First-principles data

At the transition-state theory on rev-vdW-DF2//r2SCAN+rVV10 level, the reaction [C7H17NO2Si]H* + Ru(EtCp)2 → [C7H17NO2Si]Ru(EtCp)* + EtCpH (Ru(EtCp)2 = bis(ethylcyclopentadienyl)ruthenium) at a full inhibitor layer of (3-aminopropyl)triethoxysilane (bound by APTES + H* → SiC7H18NO2* + C2H6O; 1.4 per nm²), less one molecule per cell, on a-SiO2 (4.1 OH/nm²) (1.45 nm² cell, gas at 10 Pa) (remark: not checked against measurements; an unconfirmed saddle; one patch of a glass that a learned potential made; other bonds change too; the product can fall back, so it assumes a further step that takes 1 s; the separated products may be too high; the slab has a lower form; with estimated vibrations) shows a log10 of the net rate per site in s⁻¹, ignoring competing reactions (150 °C) of -26.1, a log10 of the net rate per site in s⁻¹, ignoring competing reactions (250 °C) of -22.8 and a log10 of the net rate per site in s⁻¹, ignoring competing reactions (350 °C) of -20.0.
At the transition-state theory on r2SCAN+rVV10 level, the reaction [C5H9O2]* + Hf(NMe2)4 → NMe2* + [C5H9O2]Hf(NMe2)3 (Hf(NMe2)4 = tetrakis(dimethylamido)hafnium) at a full inhibitor layer of pivalic acid (bound by tBuCOOH + NH2* → C5H9O2* + NH3; 3.4 per nm²) on non-crystalline Si3N4 with 4.3 surface NH2 and 4.3 surface NH per square nanometer (1.16 nm² cell, gas at 10 Pa) (remark: not checked against measurements; from a constrained structure, not a true saddle; its edge-sharing tetrahedra may be unusually reactive; one patch of a glass that a learned potential made; other bonds change too; the final products' energy is unknown; the slab has a lower form; with estimated vibrations) shows a log10 of the net rate per site in s⁻¹, ignoring competing reactions (150 °C) of -67.1, a log10 of the net rate per site in s⁻¹, ignoring competing reactions (250 °C) of -55.6 and a log10 of the net rate per site in s⁻¹, ignoring competing reactions (350 °C) of -47.7.